Calculated properties

crystal & space group & method & remark & formation energy [eV per atom] \\
\hline
Ru-Al compound Ru2Al3 & P-3m1, #164 & r2SCAN-L & - & -0.48 \\
gold indium antimonide (Au2In2Sb) & P-3m1, #164 & DFT (LDA) & doubtful: it includes the strain energy of another functional's geometry & -0.11 \\
calcium aluminum sulfide (CaAl2S4) & I422, #97 & rSCAN & doubtful: it includes the strain energy of another functional's geometry & -1.62 \\
Ca-Mg-Au-Al compound CaMgAuAl & Cmc2_1, #36 & DFT-HSE06 & doubtful: it includes the strain energy of another functional's geometry & -0.54 \\
In2BiSb3Te2 & P1, #1 & DFT-HSE06 & doubtful: it includes the strain energy of another functional's geometry & -0.12 \\
Cr-Mo-Ir-Zn compound Cr2MoIr6Zn3 & Cmmm, #65 & DFT-PBEsol & - & -0.24 \\
Y-Co-Ga compound YCo4Ga & F-43m, #216 & DFT-PBEsol & - & -0.18 \\
WC2 & R-3m & DFT-PBEsol & - & 1.11 \\
Zr-Pt-Ag-Au compound Zr8Pt2AgAu & I4/mmm, #139 & DFT-PBEsol & - & -0.50 \\
copper cadmium oxide (Cu2CdO4) & I4_1/amd, #141 & DFT-r2SCAN & - & -0.79 \\
lead silicide (Pb3Si11) & I-4m2, #119 & DFT (LDA) & doubtful: it includes the strain energy of another functional's geometry & 0.23 \\
Sr-Mg-Ag-Zn compound SrMgAg2Zn2 & P-3m1, #164 & DFT-HSE06 & - & -0.21 \\
InGa2Al3Se3S3 & P31m & MS2 & doubtful: it includes the strain energy of another functional's geometry & -0.77 \\
SrCaBiSbO6 & R3, #146 & DFT-r2SCAN & - & -2.22 \\
scandium sodium telluride (ScNaTe2) & P-42_1m, #113 & DFT-PBEsol & - & -1.04 \\
Zr-Pt-Ga compound Zr3PtGa5 & P-62m, #189 & LAK & doubtful: it includes the strain energy of another functional's geometry & -0.70 \\
CuSnSeS2 & C2/m, #12 & r2SCAN+rVV10 & - & -0.33 \\
Ga3AlNAs3 & Pmm2, #25 & BLYP & doubtful: it includes the strain energy of another functional's geometry & -0.27 \\
Rb4Au2HCl & P2/m, #10 & AM05 & doubtful: it includes the strain energy of another functional's geometry & -0.53 \\
Sc-Zr-Ti-In compound Sc4ZrTiIn6 & I4/mmm, #139 & DFT-r2SCAN & - & -0.49 \\
A15 Nb3Pt & Pm-3n, #223 & SCAN+rVV10 & - & -0.59 \\
hafnium titanium nitride (HfTi3N4) & Pmmm, #47 & DFT (LDA) & - & -2.17 \\
hafnium ruthenium carbide (Hf2Ru6C) & Fm-3m, #225 & MACE-MPA-0 (machine-learned potential) & - & -0.41 \\
Mn-Ga-Al compound MnGa2Al6 & P-62m, #189 & PET-OMat-S (machine-learned potential) & - & -0.09 \\